Simulation summary

As1 Ba1 I1 Zn1 [R-3m] by mTASK -> calculated band gap 1.01 eV
In6 O12 W1 [R-3], +3% biaxial strain in the (0001) plane, other dimensions held by HSE06 hybrid DFT -> calculated band gap 3.13 eV
Be2 Hg2 S5 Zn1 [I-4m2] by DFT-LDA -> calculated band gap 1.00 eV
As1 Nb1 P1 Ta1 [Pmm2], -3% biaxial strain in the (001) plane, other dimensions held by r2SCAN meta-GGA -> calculated band gap 0.00 eV
ScAl3N4 [Amm2], -1% biaxial strain in the (010) plane by HSE06 hybrid DFT -> calculated band gap 4.19 eV
Ga2 Mg1 Se2 Te2 [C2], +1% biaxial strain in the (100) plane by DD-RSH-CAM -> calculated band gap 2.58 eV
CsLiI2 [P4/nmm], +1.5% uniaxial strain along [001] by r2SCAN meta-GGA -> calculated band gap 4.17 eV
Br5 In2 K3 [I4/mmm] by DFT-LDA -> calculated band gap 1.25 eV
Ge1 S1 Se1 [P-3m1] by optB88-vdW -> calculated band gap 0.00 eV
As2Sb2SeSTe4 [P2/m] by rev-vdW-DF2 -> calculated band gap 0.00 eV
Ca1 O6 Os1 Ru1 [P312], on the lattice of SrOsRuO6 by GGA-PBEsol (remark: doubtful: the gap is so narrow that the bands may be crossed or inverted) -> calculated band gap 0.13 eV
Y2ScGaN4 [Pmmm] by M06-SX -> calculated band gap 1.83 eV